| crystal | symmetry | case | method | remark | defect formation energy [eV] |
|---|---|---|---|---|---|
| ordered Ga<sub>0.5</sub>Al<sub>0.5</sub>As | Cm | neutral interstitial hydrogen, 32-atom cell, from the pure elements | PBE | doubtful: it includes the strain energy of another functional's geometry | 1.7 |
| Nb<sub>2</sub>OC | Imm2 | neutral niobium vacancy (next to 4 C and 2 O), 36-atom cell, from the pure elements | PBE | doubtful: it includes the strain energy of another functional's geometry | 3.5 |
| ordered Ge<sub>0.1</sub>Si<sub>0.9</sub> | R3m | neutral silicon vacancy (site 8 of 9), 40-atom cell, Ge-rich | PET-OMAD-S (machine-learned potential) | - | 3.0 |
| TiPtSe<sub>4</sub> | P-3m1 | neutral selenium vacancy (site 2 of 4), 36-atom cell, from the pure elements | PBE+D3(BJ) | - | 1.8 |
| AgCu<sub>3</sub>Ni<sub>2</sub>Sn<sub>2</sub> | Pm | neutral antisite silver on the tin sublattice (site 1 of 2), 32-atom cell, from the pure elements | r²SCAN | doubtful: it includes the strain energy of another functional's geometry | 0.4 |
| rock-salt lanthanum monoantimonide | Fm-3m | neutral lanthanum vacancy, 32-atom cell, Sb-rich | PBE | - | 2.9 |
| ordered Sn<sub>0.5</sub>Ge<sub>0.5</sub>O | P4/nmm | neutral oxygen vacancy (next to 4 Ge), 32-atom cell, from the pure elements | rev-vdW-DF2 | - | 4.2 |
| GaAl<sub>5</sub> | C2/m | neutral antisite aluminum on the gallium sublattice, 36-atom cell, Ga-rich | PET-MAD-S 1.6 (machine-learned potential) | - | -0.2 |
| wurtzite zinc monoselenide | P6<sub>3</sub>mc | neutral selenium vacancy, under +2% of biaxial strain in the (0001) plane, 36-atom cell, Se-rich | LDA | - | 4.3 |
| Al2GaInN4 | Cm, no. 8 | neutral gallium antisite on the indium site (site 1 of 2), 32-site supercell, all Δμ = 0 relative to the elemental phases | SevenNet-0 (machine-learned potential) | - | -1.4 |
| TaSiC<sub>2</sub> | P6<sub>3</sub>mc | neutral antisite silicon on the carbon sublattice (3-fold site), 32-atom cell, from the pure elements | PBE | - | 1.7 |
| alpha-tin(II) oxide | - | neutral oxygen vacancy, 32-atom cell, O-rich | PBE+D3 | - | 3.6 |
| AlCu | P4/mmm | neutral copper vacancy, 32-atom cell, Al-rich | PBE | - | -0.1 |
| ordered Ta<sub>0.25</sub>Nb<sub>0.75</sub>C | Pm-3m | neutral tantalum vacancy, 32-atom cell, from the pure elements | WC | doubtful: it includes the strain energy of another functional's geometry | 5.2 |
| Ti<sub>3</sub>Ta<sub>3</sub>C<sub>4</sub>Si<sub>2</sub> | P3m1 | neutral tantalum vacancy (site 1 of 3), 48-atom cell, from the pure elements | MACE-MPA-0 (machine-learned potential) | - | 3.5 |
| NbMo<sub>2</sub> | P-3m1 | neutral antisite molybdenum on the niobium sublattice, 27-atom cell, Mo-rich | PBEsol | - | -0.1 |